Within r²SCAN, Ti substituting for Mo at the coincidence interface of tetragonal MoSi2(110) with Si-terminated 3C-SiC(111) (one solute atom per 0.71 nm², matched at 4:9 surface cells, rotated by 0.1°, SiC strained by -2% and -2.3%) (remark: not checked against measurements; an idealized interface, with no sites tried inside the SiC) is found to have an energy to move a solute from a substitutional site in bulk MoSi2 to the MoSi2 fracture surface (negative if bound) of -0.89 eV.